Simulation summary

r2SCAN+rVV10 gives Mo2SBr2 [Cmcm] a minimum Mo–S interatomic distance of 2.40 Å and a minimum Mo–Br interatomic distance of 2.63 Å.
r2SCAN+U+rVV10 predicts that Rb2WCl6 [No. 12] has a net magnetic moment μ of 0.00 μ_B/atom.